GaSe:Zn ([Zn] = 10^17.6 cm⁻³, growth temperature 350 °C, anion share 0.75) by VASP (PBEsol with hybrid band edges) (remark: in holes, at the solubility limit) => common logarithm of the doping limit per cubic centimetre 14.76
PdAg10Sb (No. 12), (001) facet by RPBE (remark: relaxed again to a volume 12% larger than its try's) => sulfur adsorption energy calculated with the RPBE functional 0.41 eV
YGaSe2 (R-3m) by hybrid DFT (HSE06) => computed bandgap energy 0.88 eV
Ba2RhPt2 (No. 64) by DFT (r2SCAN) => density ρ 10.21 g/cc, atomization energy per atom 4.84 eV atom⁻¹, DOS at EF 0.596 per eV per atom
SrPtAl (P4/nmm), (001) surface by r2SCAN+rVV10 => work function Φ 2.32 eV
NbRh (No. 51), (001) facet by DFT (PBE) => surface energy σ 2.21 J/m^2
(111) silicon face of cubic SiC strained by −3% and functionalized with one-third of a monolayer each of fluorine, hydrogen and NH2 groups by DFT (PBEsol) => grafting energy (ΔE_graft) -0.514 eV per site
MgZn2N2 (No. 15) by DFT (r2SCAN) => E_f -0.29 eV atom⁻¹